First-principles data

Task: estimate the GGA-PBEsol result for MoZrN₂ in P4/mmm, tetragonal (remark: doubtful: it includes the strain energy of another functional's geometry).
Answer: E_f -1.1 eV atom⁻¹

Q: What does MACE-MPA-0+D3(BJ) (machine-learned potential) give for SiCO4 in Cmmm (remark: without LO-TO splitting)?
A: The highest Γ-point phonon frequency is 1038 cm-1.

Task: estimate the GGA-PBEsol result for NbKO₃ in Pm3̄m, cubic (ε_[111] = -1.6%, uniaxial) (remark: doubtful: the result may have an error that comes from the set-up or the analysis).
Answer: conduction-band effective mass 0.39 m_0

Q: What does rev-vdW-DF2 give for MoSeTe in P6̄m2, hexagonal?
A: The V/N is 23 Å^3/atom.

Q: What does PET-MAD-S 1.6+D3(BJ) (machine-learned potential) give for sinoite (Si₂N₂O) (ε_[100] = -1%, uniaxial) (remark: without LO-TO splitting)?
A: The highest Γ-point phonon frequency is 1075 cm-1.

Q: What does GGA-PBEsol give for SnHf₂SiO₈ in I4̄m2, tetragonal?
A: The bulk modulus K is 212 GPa.

Q: What does PET-OMAD-S (machine-learned potential) give for AlAg₆Sb in Pmm2, orthorhombic?
A: The lowest Γ-point phonon frequency excluding acoustic modes (imaginary reported as negative) is 59.07 cm-1.

Q: What does GGA-PBEsol give for Ge₄SSe₃ in P4/mmm, tetragonal?
A: The lowest Γ-point phonon frequency excluding acoustic modes (imaginary reported as negative) is -99.32 cm-1.